We ran r2SCAN+rVV10 on the Si interstitial (Si_i) in ordered GeSe0.25S0.75 [P-1, #2] (an ordered alloy) and found that its distance between Si and its nearest neighbor S in the +4 charge state is 2.14 angstrom, its distance between Si and its nearest neighbor S in the +2 charge state is 2.14 angstrom and its distance between Si and its nearest neighbor S in the -2 charge state is 2.10 angstrom.